Calculated properties

Fe2 Ni1 in Cmmm / WC (remark: doubtful: it includes the strain energy of another functional's geometry) / energy of formation: 0.01 eV/atom
Cu1 Mo1 Ni2 in P4/mmm / HSE06 (remark: doubtful: it includes the strain energy of another functional's geometry) / energy of formation: 0.12 eV/atom
Pd1 Pt1 Si1 in F-43m / PBEsol / energy of formation: -0.72 eV/atom
Ag1 Pd2 Sr2 in Immm / MACE-MPA-0 (machine-learned potential) / energy of formation: -0.56 eV/atom
BaRaSe2 in Pmmn, 2 + 2 superlattice / r2SCAN / energy of formation: -2.31 eV/atom
TaNbVN3 in Cm / r2SCAN / energy of formation: -1.31 eV/atom
In1 S8 Sb2 Y1 in C2/m / rVV10 / energy of formation: -0.64 eV/atom
Be2 S2 Te3 Zn3 in R3m / r2SCAN / energy of formation: -0.61 eV/atom
1T-TiSe2 in P-3m1 / RPA@r2SCAN / energy of formation: -1.20 eV/atom
La1 Li1 O1 Se1 in P4/nmm / HSE06 (remark: doubtful: it includes the strain energy of another functional's geometry) / energy of formation: -2.60 eV/atom
Y3 Zr1 in Pm-3m / r2SCAN / energy of formation: 0.14 eV/atom
Hf1 N4 Zr3 in Pmm2 / r2SCAN / energy of formation: -1.89 eV/atom